Calculated properties

We ran r2SCAN on a learned potential's geometries on one additional B atom incorporated in an amorphous Ti35Si22N43 matrix (mean value for the set of cells) (remark: an unconverged hop may be higher; a learned potential made the glass) and found that its average site-to-site jump length along the minimum-barrier percolating pathway is 1.3 Å.